Calculated properties

| compound | case | functional | remark | ¹¹⁵In NQCC (C_Q) [MHz] |
|---|---|---|---|---|
| amorphous InGaZnO4 of low density (4.75 g/cm³) | In atom (bonded to 5 O at 2.08 to 2.18 Å), defect-free, quenched sample 8 | LAK on r2SCAN geometries | such values missed their lab check, which had only other elements; a learned potential made the glass | -144 |